Simulation summary

Q: What does GGA-PBEsol give for In2Lu2La2O (#139)?
A: The E_f is -1.2 eV/atom.

Q: What does vdW-DF3-opt2 give for NaPdAu3C6N6 (P312) (remark: doubtful: it includes the strain energy of another functional's geometry)?
A: The E_f is 0.4 eV/atom.

Task: estimate the HSE06 result for NiCo2Fe9 (#123).
Answer: E_f -0.2 eV/atom

Q: What does r²SCAN give for ordered Mg0.5Cd0.5S (#156)?
A: The E_f is -1.2 eV/atom.